Computed values

Within ωB97M-V//ωB97X-D3(BJ), the gas-phase ion-pair formation e⁻ + SiF4(thf) → SiF3(thf)⁺ + F⁻ + e⁻ (thf: tetrahydrofuran) (remark: not checked against measurements) is found to have a thermochemical threshold energy at 0 K of 8.45 eV. gas-phase CO⁺ formation via e⁻ + IrH(CO) → IrH + CO⁺ + 2e⁻ was studied in PBE0-D3(BJ)//ωB97X-D3(BJ) (remark: not checked against measurements; includes a large, rough spin-orbit shift), where its thermochemical threshold energy at 0 K equals 16.52 eV. Within CCSD(T)//ωB97X-D3(BJ), the gas-phase dissociative electron attachment e⁻ + InF3(C2H4) → InF3⁻ + C2H4 (remark: not checked against measurements) is found to have a thermochemical threshold energy at 0 K of -1.70 eV. Within CCSD(T)//ωB97X-D3(BJ), the gas-phase reaction e + SeF4 → SeF3 + F⁺ + 2e (remark: not checked against measurements) is found to have a thermochemical threshold energy at 0 K of 21.31 eV. the gas-phase dissociative electron attachment e⁻ + InEt2Cl → InEtCl + C2H5⁻ was studied in ωB97M-V//ωB97X-D3(BJ) (remark: not checked against measurements), where its thermochemical threshold energy at 0 K equals 2.66 eV. the gas-phase reaction e + CHF2CF2 → CHF2CF + F⁺ + 2e (parent molecule: 1,1,2,2-tetrafluoroethyl radical) was studied in CCSD(T)//ωB97X-D3(BJ) (remark: not checked against measurements), where its thermochemical threshold energy at 0 K equals 22.02 eV. Within ωB97M-V//ωB97X-D3(BJ), the gas-phase dissociative ionization e⁻ + BMe(PH3) → B(PH3)⁺ + CH3 + 2 e⁻ (remark: not checked against measurements; a ground state's spin is unsure) is found to have a thermochemical threshold energy at 0 K of 10.37 eV. Within CCSD(T)//ωB97X-D3(BJ), the Cl⁻ + IrCl⁺ ion-pair channel of gas-phase IrCl2 under electron impact (remark: not checked against measurements) is found to have a thermochemical threshold energy at 0 K of 9.47 eV. Within ωB97M-V//ωB97X-D3(BJ), the SF2⁻ + O dissociation channel of electron attachment to an isolated SOF2 molecule (remark: not checked against measurements) is found to have a thermochemical threshold energy at 0 K of 4.06 eV. Within ωB97M-V//ωB97X-D3(BJ), the gas-phase DI process e⁻ + AlH(SiH3) → 2e⁻ + AlH⁺ + SiH3 (remark: not checked against measurements) is found to have a thermochemical threshold energy at 0 K of 9.59 eV. Within ωB97M-V//ωB97X-D3(BJ), the gas-phase ion-pair formation e⁻ + AuMe2(PMe3) → AuMe(PMe3)⁺ + CH3⁻ + e⁻ (remark: not checked against measurements) is found to have a thermochemical threshold energy at 0 K of 7.88 eV. Within B2GP-PLYP-D3(BJ)//ωB97X-D3(BJ), the gas-phase dissociative ionization e⁻ + AsHEt → AsH⁺ + C2H5 + 2 e⁻ (remark: not checked against measurements) is found to have a thermochemical threshold energy at 0 K of 11.83 eV. Within PBE0-D3(BJ)//ωB97X-D3(BJ), the gas-phase dissociative electron attachment e⁻ + Zr(tBu)Cl3 → ZrCl3⁻ + tBu (remark: not checked against measurements; a ground state's spin is unsure) is found to have a thermochemical threshold energy at 0 K of 1.24 eV. the gas-phase dissociative ionization e⁻ + AlMe2(CF3) → AlMe(CF3) + CH3⁺ + 2 e⁻ was studied in r2SCAN-D4//ωB97X-D3(BJ) (remark: not checked against measurements), where its thermochemical threshold energy at 0 K equals 13.44 eV. the dissociative attachment process e + CFClI → F⁻ + CClI in the gas phase was studied in PBE0-D3(BJ)//ωB97X-D3(BJ) (remark: not checked against measurements), where its thermochemical threshold energy at 0 K equals 1.19 eV. Within B2GP-PLYP-D3(BJ)//ωB97X-D3(BJ), the Br⁻ + GeF⁺ ion-pair channel of gas-phase GeFBr under electron impact (remark: not checked against measurements) is found to have a thermochemical threshold energy at 0 K of 7.84 eV. Within r2SCAN-D4//ωB97X-D3(BJ), the gas-phase dissociative ionization e⁻ + SiFBr2 → SiBr2 + F⁺ + 2 e⁻ (remark: not checked against measurements) is found to have a thermochemical threshold energy at 0 K of 22.40 eV. the gas-phase dissociative ionization e⁻ + As(iPr)Cl2 → As(iPr)Cl⁺ + Cl + 2 e⁻ was studied in CCSD(T)//ωB97X-D3(BJ) (remark: not checked against measurements), where its thermochemical threshold energy at 0 K equals 11.28 eV. the gas-phase dissociative ionization e⁻ + AlMe3(PH3) → AlMe2(PH3)⁺ + CH3 + 2 e⁻ was studied in B2GP-PLYP-D3(BJ)//ωB97X-D3(BJ) (remark: not checked against measurements), where its thermochemical threshold energy at 0 K equals 8.65 eV. the gas-phase dissociative electron attachment e⁻ + GaHMe2 → GaMe2 + H⁻ was studied in CCSD(T)//ωB97X-D3(BJ) (remark: not checked against measurements), where its thermochemical threshold energy at 0 K equals 2.74 eV. the F⁻ + Ge(OH)3⁺ ion-pair channel of gas-phase GeF(OH)3 under electron impact was studied in CCSD(T)//ωB97X-D3(BJ) (remark: not checked against measurements), where its thermochemical threshold energy at 0 K equals 9.89 eV. the dissociative (e,2e) ionization of gas-phase B(AsH3) to AsH3⁺ and neutral B was studied in r2SCAN-D4//ωB97X-D3(BJ) (remark: not checked against measurements), where its thermochemical threshold energy at 0 K equals 10.20 eV. Within ωB97M-V//ωB97X-D3(BJ), the gas-phase dissociative ionization e⁻ + As(NMe2) → As + NMe2⁺ + 2 e⁻ (remark: not checked against measurements; a ground state's spin is unsure; the ion is taken intact, though it has a lower isomer) is found to have a thermochemical threshold energy at 0 K of 11.02 eV. Within r2SCAN-D4//ωB97X-D3(BJ), the gas-phase dissociative ionization e⁻ + AsMe2(iPr) → AsMe(iPr) + CH3⁺ + 2 e⁻ (remark: not checked against measurements) is found to have a thermochemical threshold energy at 0 K of 12.70 eV.